crystal	space group	case	theory	density of states within about 0.2 eV of the Fermi energy [states/eV per atom]
Hf$_2$CSi	R$\bar{3}$m	under 4 GPa pressure	DFT-LDA	0.340